Crystal	Symmetry	Case	Functional	Remark	Result
BeMgSi2P4	I-4	-	TASK	-	electron effective mass m* 0.37 m_0
rhombohedral In2PAs	R3m	(0001) biaxial strain, ε = +1%	MS1	-	V/N 27.8 Å^3/atom
monoclinic Sn3STe2	Cm	-	BEEF-vdW	-	mh* (harmonic average over directions) 0.144 m_0
orthorhombic SiS2	Ibam	+3% uniaxial strain along [100], other dimensions held	optPBE-vdW	-	theoretical direct gap Eg,dir 3.041 eV
Mo4S3SeTe4	P3m1	-	r2SCAN+rVV10	-	V/N 21.9 Å^3/atom
tetragonal InNb5	P4/mmm	(001) biaxial strain, ε = +3.6%	PBEsol	-	density of states within about 0.2 eV of the Fermi energy 0.764 states/eV per atom; elastic strain energy 37.18 meV per atom; direction-averaged in-plane stress σip (positive for tension) 8.870 GPa
trigonal Sn2ZrS3Se3	P3m1	(0001) biaxial strain, ε = -0.5%	r2SCAN+D3(BJ)	-	V/N 24.4 Å^3/atom
monoclinic AuKCsSb	P2_1/m	-	LDA	doubtful: it includes the strain energy of another functional's geometry	formation energy per atom -0.49 eV atom⁻¹